First-principles data

Calculations on the interface between silver(001) and rutile-structured tin dioxide (100) with r²SCAN+rVV10 yield an equilibrium interfacial distance d_0 of 1.97 Å.
With r²SCAN+rVV10, we obtain for AlB2-type zirconium diboride an adhesion energy per unit area on Mg(0001) calculated with r2SCAN+rVV10 of 4.31 J/m² and a ratio of work of adhesion to work of cohesion for the interface with Mg(0001) (DFT, r2SCAN+rVV10) of 3.045.
Calculations on Fm-3m Ag(111) on Cmc21 Rb2S3(010), fit 4 with r²SCAN+rVV10 yield a shortest nearest-neighbour distance across the interface of 2.59 Å and an interface dipole (ID) of 1.14 eV.
Calculations on a film of CsCl-type TmTl(100) on tetragonal barium orthoplumbate (001) with r²SCAN+rVV10 with HSE06 band edges (remark: this method failed a lab check: a barrier's change between two metals on one substrate; 4f levels left out) yield a Φ_Bn of -0.381 eV and a Φ_Bp of 2.79 eV.
Calculations on C15 MgCu2(100) on top of monoclinic neodymium disulfide (100) with r²SCAN+rVV10 yield a shortest nearest-neighbour distance across the interface of 2.25 Å and an interface dipole (ID) of -0.350 eV.
Calculations on a film of orthorhombic ruthenium diboride (100) on tetragonal zirconia(100) with r²SCAN+rVV10 with HSE06 band edges (remark: this method failed a lab check: a barrier's change between two metals on one substrate) yield a Φ_Bn of 1.27 eV and a Φ_Bp of 4.43 eV.
Calculations on tetragonal cobalt distannide (110) on top of hexagonal tungsten carbide (10-10) with r²SCAN+rVV10 yield a work of separation of 3.00 J/m², a shortest nearest-neighbour distance across the interface of 1.94 Å and a contact potential difference Φ(CoSn2) − Φ(WC) of -1.08 eV.
Calculations on ZnC4H2O4·2H2O (P2_1/c, No. 14) with r²SCAN+rVV10 yield a volumetric mass density of 2.42 g/cc, an energy above the convex hull of competing phases of 121 meV atom⁻¹ and a cohesive energy (E_coh) of 4.66 eV per atom.